DFT results

KMnSb(100) (space group P4/nmm), 11.4 Å film
functional: DFT (PBEsol)
remark: not the ground state
surface formation energy: 0.48 J/m²

Y3AgZn2(110) (space group P4/mmm), 10.0 Å film
functional: HSE06 hybrid DFT
remark: doubtful: it includes the strain energy of another functional's geometry
surface formation energy: 1.13 J/m²

Fe3Pt2Ni3 (space group P4mm), Cu substituting for Fe (next to 6 Fe, 2 Ni and 4 Pt), 1 in 12
functional: DFT (PBEsol)
substitution energy: 0.18 eV

Ba3MnGe2O8 (space group P-3m1), neutral antisite Mn on the Ge sublattice, 28-atom cell
functional: r2SCAN meta-GGA
calculated largest gap near EF: 0.989 eV
calculated energy gap between occupied and unoccupied states: 0.306 eV

Ta2NbWC3 (space group R3m)
functional: DFT (PBEsol)
calculated bandgap energy: 0.00 eV

NaLi2CrO4 (space group I-42m), Sr substituting for Na, 1 in 4
functional: r2SCAN+rVV10
substitution energy: -2.45 eV

CoPtCuAl5(110) (space group P4mm), 8.0 Å film
functional: r2SCAN meta-GGA
mean nearest-neighbour distance: 2.547 Å
vertical distance between the film's topmost and bottommost nuclei: 6.426 Å
shortest interatomic distance: 2.412 Å

LaPt2Zn2 (space group I4/mmm)
functional: PET-OMAD-S (machine-learned potential)
enthalpy of formation: -0.76 eV per atom

ZrSnS4 (space group Pmc2_1)
functional: r2SCAN+D3(BJ)
enthalpy of formation: -1.17 eV per atom

HfFeCo4 (space group F-43m), neutral H interstitial defect, 24-atom cell
functional: DFT-LDA
D(E) averaged from about 0.4 eV below to about 0.4 eV above EF: 1.320 states/eV per atom
spin polarisation in the vicinity of the Fermi level: -55.78 %
net spin magnetization integrated over the cell: 27.82 μB
highest spin moment of any atom: 2.668 μB

ScAgZn4 (space group P6_3mc)
functional: HSE06 hybrid DFT
enthalpy of formation: -0.20 eV per atom

Cu3Sn (space group P6_3/mmc), Ga substitutional on Cu, 1 in 18
functional: DFT-LDA
remark: doubtful: it includes the strain energy of another functional's geometry
substitution energy: 0.36 eV

V9Te2Se6 (space group P1)
functional: BEEF-vdW
remark: doubtful: it includes the strain energy of another functional's geometry
V9Se8–V9Te8 mixing energy (P1 endmembers as reference): 21.96 meV per atom

GaO (space group Immm)
functional: r2SCAN+rVV10
calculated bandgap energy: 2.47 eV

BaHSI (space group P63mc), neutral H vacancy, 32-atom cell
functional: HSE06 hybrid DFT
remark: doubtful: differences from other cells or methods may come from unequal k-meshes, smearings or other settings
highest spin moment of any atom: 0.811 μB

Hf5Te4(110) (space group I4/m), 7.5 Å film
functional: r2SCAN meta-GGA
electron work function: 3.49 eV

BaCuMnSe3(110) (space group Cmcm), 11.4 Å film
functional: r2SCAN+rVV10
D(E) averaged from about 0.2 eV below to about 0.2 eV above EF: 0.346 states/eV per atom
spin polarisation in the vicinity of the Fermi level: 93.98 %
highest spin moment of any atom: 4.336 μB

Sc2CoSiGe (space group C2/m), Hf substitutional on Sc (6-fold site), 1 in 12
functional: r2SCAN meta-GGA
D(E) averaged from about 0.4 eV below to about 0.4 eV above EF: 0.594 states/eV per atom

TiMo3Te8 (space group P-6m2), neutral Mo-site vacancy (site 2 of 2), 36-atom cell
functional: r2SCAN+rVV10
D(E) averaged from about 0.4 eV below to about 0.4 eV above EF: 0.501 states/eV per atom

K2RuF2Cl4 (space group C2/m), neutral Ru interstitial, 36-atom cell, from the pure elements
functional: DFT (PBEsol)
remark: doubtful
defect formation enthalpy ΔHf: 2.86 eV

YFeB (space group P4/nmm)
functional: DFT (PBEsol)
average volume per atom: 15.5 Å³/atom

NbIr (space group Pmma), Mg substitutional on Nb (site 2 of 2), 1 in 12
functional: HSE06 hybrid DFT
remark: doubtful: this method may have relaxed the cell to another structure than the given one
D(E) averaged from about 0.4 eV below to about 0.4 eV above EF: 0.421 states/eV per atom

Ba2TaNbO6 (space group Fm-3m), In substitutional on Ta, 1 in 4
functional: PBEsol+DMFT
largest screened d-shell local moment in the paramagnetic phase: 0.865 μB
max. d-shell μ_inst: 1.764 μB

TiTaMo2(001) (space group Cmcm), 9.0 Å film
functional: DFT (PBEsol)
electron work function: 4.65 eV

SbAsTe3 (space group C2/m)
functional: HSE06+D3
calculated bandgap energy: 0.45 eV

Mg3Y3AuAgCu (space group P3), neutral antisite Ag on the Mg sublattice, 27-atom cell
functional: DFT (PBEsol)
D(E) averaged from about 0.4 eV below to about 0.4 eV above EF: 0.789 states/eV per atom

Zr3Ir(101) (space group I-42m), 12.5 Å film
functional: DFT (PBEsol)
surface formation energy: 1.93 J/m²

CuSn2Sb3 (space group Cc), Ga substituting for Sn (site 2 of 2), 1 in 12
functional: vdW-DF-cx
remark: doubtful: it includes the strain energy of another functional's geometry
substitution energy: -0.28 eV

ZrPdIn5 (space group P4/mmm)
functional: r2SCAN meta-GGA
D(E) averaged from about 0.4 eV below to about 0.4 eV above EF: 0.446 states/eV per atom

Ca2Mg3Ga (space group R-3m), neutral antisite Ga on the Mg sublattice, 24-atom cell
functional: HISS
D(E) averaged from about 0.4 eV below to about 0.4 eV above EF: 0.447 states/eV per atom

Y4BiAs2Se (space group P2/m), neutral Bi interstitial, 32-atom cell, from the pure elements
functional: PET-OMat-S (machine-learned potential)
defect formation enthalpy ΔHf: 3.34 eV

InSn(11-20) (space group P-6m2), 14.6 Å film
functional: DFT (PBEsol)
remark: doubtful: the cells may differ in a second way, such as a distortion that only some of them made, so their differences needn't come from the stated change
electron work function: 4.09 eV